DFT results

Formula	Symmetry	Functional	Heat of formation [eV atom⁻¹]
Ba₃O₉PbTa₂	P-3m1	DFT-PBEsol	-2.8